At the BLYP level, MoO2 [C2/m] (remark: doubtful: it includes the strain energy of another functional's geometry) shows a formation energy of -1.91 eV/atom. Experiment gives MoO2 (P21/c) a formation enthalpy of -588.9 kJ/mol, or -2.035 eV/atom (298 K). At the MS-B86bl level, Sc4PdAg3 [P4/mmm] shows a formation energy of -0.51 eV/atom. According to PET-OMat-S (machine-learned potential), Hf5C4N [R-3m] has a formation energy of -1.21 eV/atom. According to DFT (PBEsol), MgZnLa2In2 [Cmcm] (remark: doubtful: it relaxed to a cell whose proportions differ from the given one's by over 8%) has a formation energy of -0.34 eV/atom. According to DFT (LDA), ordered WSe1.5Te0.5 [R3m] (remark: doubtful: it includes the strain energy of another functional's geometry) has a formation energy of -0.34 eV/atom. At the AM05 level, MgSc2ZrO6 [R3] shows a formation energy of -3.27 eV/atom. At the DFT (r2SCAN) level, Mg4PdCu2 [R-3m] shows a formation energy of -0.22 eV/atom. At the MACE-MPA-0 (machine-learned potential) level, SnCu2Zn3O6 [P31m] shows a formation energy of -1.20 eV/atom. At the MS-B86bl level, ZrTeS2 [Pm] (remark: doubtful: it includes the strain energy of another functional's geometry) shows a formation energy of -0.95 eV/atom. At the MS1 level, ordered Al0.5In0.5Te0.5S2.5 [P1] (remark: doubtful: it includes the strain energy of another functional's geometry) shows a formation energy of -0.47 eV/atom. According to SOGGA11, Ta3CaN [Cmcm] (remark: doubtful: it includes the strain energy of another functional's geometry) has a formation energy of -0.08 eV/atom. At the TM level, LaFe3O4 [Pm-3n] shows a formation energy of -1.61 eV/atom. According to PET-MAD-S 1.6 (machine-learned potential), Mg2Sc2Ta [I4/mmm] has a formation energy of 0.02 eV/atom. At the DFT (PBEsol) level, RbCoO2 [P63/mmc] shows a formation energy of -1.13 eV/atom. According to hybrid DFT (HSE06), Ru4AuGa5 [P4/mmm] (remark: doubtful: it includes the strain energy of another functional's geometry) has a formation energy of -0.42 eV/atom. According to vdW-DF3-opt1, Cd3N2 [P-3m1] has a formation energy of 0.55 eV/atom. As measured, Cd3N2 (Ia-3) has a formation enthalpy of 158 kJ/mol (298 K). According to rev-vdW-DF2, FePSe4 [C2/m] has a formation energy of -0.19 eV/atom. According to DFT (r2SCAN), Ti3Cu5Al2 [P4/mmm] has a formation energy of -0.16 eV/atom. At the DFT (r2SCAN) level, La3Ir7Pd2 [R-3m] shows a formation energy of -0.63 eV/atom. According to optB88-vdW, PtIn4 [Im-3m] has a formation energy of -0.05 eV/atom. According to DFT (r2SCAN), Hf6TlGaN [F-43m] has a formation energy of -0.50 eV/atom. According to DFT (LDA), KHf2Cl6 [P-31m] has a formation energy of -1.81 eV/atom. According to r²SCAN+rVV10, Mn4FePtNi4 [P4/m] has a formation energy of -0.31 eV/atom. At the vdW-DF2 level, ordered Ca2Si0.5Ge0.5O4 [Cmmm] (remark: doubtful: it includes the strain energy of another functional's geometry) shows a formation energy of -2.87 eV/atom. At the SOGGA level, ordered PbS0.4Te0.6 [R-3m] (remark: doubtful: it includes the strain energy of another functional's geometry) shows a formation energy of -0.39 eV/atom. According to DFT (r2SCAN), SrPS4 [P-1] (remark: doubtful: it includes the strain energy of another functional's geometry) has a formation energy of -1.06 eV/atom. At the MACE-MPA-0 (machine-learned potential) level, GaAl6NP6 [Cm] shows a formation energy of -0.63 eV/atom. According to MACE-MPA-0 (machine-learned potential), LaNiAs2 [P4/nmm] has a formation energy of -0.93 eV/atom. According to LAK, Ba2AgCd4Al3 [P-4m2] (remark: doubtful: it includes the strain energy of another functional's geometry) has a formation energy of -0.16 eV/atom. At the AM05 level, CaHfN2 [P4/nmm] (remark: doubtful: it includes the strain energy of another functional's geometry) shows a formation energy of -1.64 eV/atom. At the DFT (r2SCAN) level, Cd7BeS6Se2 [P3m1] shows a formation energy of -0.78 eV/atom. According to hybrid DFT (HSE06), RePt3O6 [Cmmm] has a formation energy of -0.41 eV/atom.